Simulation summary

DFT-r2SCAN gives a Ga atom (neighbours O at 1.79, 1.85 and 1.88 Å; H at 1.58 Å; nearest metal Zn at 2.93 Å; 1.58 Å from the defect) at an O vacancy holding one H (charge -1; as H on metal; the missing O was bonded to 2 In and 2 Ga; nearest metals Ga at 2.1 Å, In at 2.4 Å, Ga at 2.4 Å, In at 2.8 Å and In at 3.2 Å) in amorphous InGaZnO₄ quenched at 270 K/ps (remark: not checked against measurements; a learned potential made the glass; it may ionize in a larger cell; metals trap two of the electrons, and in HSE06 such forms are almost never as stable as charge +1; includes a lasting rearrangement of the glass; without the cell's charged background, about 0.2 eV higher per unit of positive charge; with the core hole its sign may differ) an initial-state ΔBE(Ga 1s) vs. the Ga mean in the defect-free film of -0.68 eV and an initial-state ΔBE(Ga 1s) vs. the same atom without the defect of -0.48 eV.